BaAg2Ga3 (P6/mmm) by DFT-LDA => density of states within about 0.2 eV of the Fermi level 0.348 states/eV per atom
Ti4Mn intermetallic (I4/m) by BEEF-vdW => density of states within about 0.2 eV of the Fermi level 1.223 states/eV per atom
V3Al (P63/mmc) by r²SCAN (remark: doubtful: the average over energy may be far from the value at the Fermi level itself, and can even change the other way) => density of states within about 0.2 eV of the Fermi level 1.332 states/eV per atom
Sb2Ga2Se3Te3 (P2/m) by HSE06+D3(BJ) => density of states within about 0.2 eV of the Fermi level 0.288 states/eV per atom
InGa3N2As2 (P3m1) by AM05 => density of states within about 0.2 eV of the Fermi level 0.073 states/eV per atom
alpha-Sn (Fd-3m) by AM05 => density of states within about 0.2 eV of the Fermi level 0.068 states/eV per atom
tantalum nitride Ta4N5 (I4/m), -4.5% [100] uniaxial strain, lateral dimensions fixed by r²SCAN => density of states within about 0.2 eV of the Fermi level 0.149 states/eV per atom, uniaxial stress, positive in tension -32.95 GPa
cesium rhenium chloride CsReCl6 (R-3m) by PBEsol+SOC => density of states within about 0.2 eV of the Fermi level 0.611 states/eV per atom, largest spin moment on one atom 1.371 μB, largest orbital moment on one atom, in size 0.277 μB
Co3Pt intermetallic (P-6m2) by mBEEF => density of states within about 0.2 eV of the Fermi level 0.686 states/eV per atom, mean Fermi velocity 4.125 10⁵ m/s, spin polarisation near the Fermi level -57.58 %, largest spin moment on one atom 1.913 μB
VBr2Cl (Ama2), on the lattice of TiBr2Cl by r²SCAN => density of states within about 0.2 eV of the Fermi level 0.476 states/eV per atom, spin polarisation near the Fermi level 100 %, largest spin moment on one atom 1.854 μB
strontium aluminum germanide Sr3Al2Ge2 (Immm), -1.5% (100) biaxial strain by GGA-PBEsol => density of states within about 0.2 eV of the Fermi level 0.304 states/eV per atom, energy relative to the unstrained cell 3.972 meV/atom, mean in-plane stress, positive in tension -1.509 GPa
BaMgCu intermetallic (P4/nmm), -2% (001) biaxial strain by r²SCAN => density of states within about 0.2 eV of the Fermi level 0.694 states/eV per atom, mean in-plane stress, positive in tension -0.887 GPa